DFT results

Task: estimate the r2SCAN molecular dynamics result for one impact of a neutral 35 eV Ar atom on Cl-terminated Si0.5Ge0.5(100)-(2×1) (one Cl per dimer atom) (perpendicular impact 0.1 Å from the topmost atom (Cl), trajectory 0.10 Å from Cl at +2.0 Å relative to the top and 0.75 Å from Ge at the top, substrate T = 0 K, depth referenced to the highest host atom, negative values above it) (remark: one trajectory, not a mean).
Answer: Ek(slab) after 1 fs 0.00 eV, Ek(slab) after 6 fs 0.00 eV, Ek(slab) after 11 fs 0.01 eV, Ek(slab) after 16.2 fs 0.43 eV, Ek(slab) after 21.4 fs 6.49 eV and Ek(slab) after 25.9 fs 17.60 eV

Q: What does r2SCAN molecular dynamics give for one impact of a neutral 25 eV Ar atom on NH2/NH-terminated β-Si3N4(0001) (6.0 and 6.0 nm⁻², respectively) (perpendicular incidence, aimed 0.1 Å off the highest Si atom, path 0.52 Å from H (0.9 Å above the top) and 0.98 Å from N (at the top), substrate at 0 K, depths from the host's highest atom, positive downward, negative above) (remark: one trajectory, not a mean)?
A: The Ek(slab) after 44.5 fs is 6.94 eV, the Ek(slab) after 46.9 fs is 7.06 eV, the Ek(slab) after 87.7 fs is 6.95 eV, the Ek(slab) after 118.4 fs is 8.57 eV, the Ek(slab) after 133.1 fs is 9.05 eV and the Ek(slab) after 163.2 fs is 7.17 eV.

Task: estimate the r2SCAN molecular dynamics result for one impact of a neutral 25 eV Ar atom on amorphous SiO2 bearing F, in a rearranged configuration (incident along the normal, aimed at a point 0.1 Å from the highest atom, which is F, on a line that passes 0.10 Å from F 0.8 Å above the top and 1.02 Å from Si 0.4 Å below the top, slab at 0 K, depths below the host's highest atom, negative above it) (remark: the total energy wasn't well conserved; one trajectory, not a mean; a learned potential made the glass).
Answer: Ek(slab) after 1.2 fs 0.00 eV, Ek(slab) after 7.1 fs 0.00 eV, Ek(slab) after 13.1 fs 0.09 eV, Ek(slab) after 20 fs 4.62 eV, Ek(slab) after 41.5 fs 17.14 eV and Ek(slab) after 74.8 fs 14.08 eV

Task: estimate the r2SCAN molecular dynamics result for one impact of a neutral 25 eV Kr atom on adsorbate-free TiN(100) (normal incidence, on a line 1.08 Å from N at the top and 1.12 Å from Ti 0.2 Å below the top, slab at 0 K, depth measured down from the highest host atom, negative above it) (remark: one trajectory, not a mean).
Answer: Ek(slab) after 1.3 fs 0.00 eV, Ek(slab) after 9.8 fs 0.00 eV, Ek(slab) after 18.4 fs 0.00 eV, Ek(slab) after 27.1 fs 0.07 eV, Ek(slab) after 36.4 fs 1.24 eV and Ek(slab) after 43.3 fs 4.42 eV

Task: estimate the r2SCAN molecular dynamics result for one impact of a neutral 25 eV Ar atom on fluorinated monoclinic HfO2(-111), with 18.3 F per nm², after adding 3.1 HF per nm² (0° incidence (along the normal), aimed 0.1 Å from the top Hf atom, passing an F 1.7 Å above the top at 0.82 Å and an Hf at the top at 0.10 Å, slab temperature 0 K, depths from the uppermost host atom, positive into the slab) (remark: the total energy wasn't well conserved; one trajectory, not a mean).
Answer: Ek(slab) after 1.2 fs 0.00 eV, Ek(slab) after 7.1 fs 0.00 eV, Ek(slab) after 13 fs 0.06 eV, Ek(slab) after 20.4 fs 3.37 eV, Ek(slab) after 29.5 fs 13.13 eV and Ek(slab) after 39.8 fs 11.39 eV

Task: estimate the r2SCAN molecular dynamics result for one impact of a neutral 50 eV Ar atom on Si(100)-2×1 fully covered by Br-Si-Si-Br dimers (off-normal angle 55°, line of incidence missing Br at 2.1 Å above the top by 1.80 Å and Br at 2.1 Å above the top by 1.84 Å, substrate at 0 K, z measured downward from the highest host atom, z < 0 above) (remark: one trajectory, not a mean).
Answer: Ek(slab) after 0.8 fs 0.00 eV, Ek(slab) after 5 fs 0.00 eV, Ek(slab) after 9.2 fs 0.00 eV, Ek(slab) after 13.4 fs 0.00 eV, Ek(slab) after 17.6 fs 0.00 eV and Ek(slab) after 21.8 fs 0.00 eV

Task: estimate the r2SCAN molecular dynamics result for one impact of a neutral 15 eV He atom on W(100) without adsorbates (incident at 90° to the surface plane, undeflected path 1.86 Å from one W and 1.91 Å from a second, both in the topmost layer, target temperature 0 K, depth increasing inward from the highest host atom) (remark: one trajectory, not a mean).
Answer: Ek(slab) after 253.9 fs 3.38 eV